Simulation summary

| Compound | Case | Theory | Bond length from Pt to the ligand's ring N [Å] | Bond length from Pt to water [Å] |
|---|---|---|---|---|
| aqueous [Pt(C3H4N2)2(H2O)2]²⁺ | square planar, singlet, ligand bound by 2 ring N, protonated at ring N ×2; ligand, in any protonation state: imidazole | B3LYP-D4/C-PCM with no outer waters | 1.989 | 2.092 |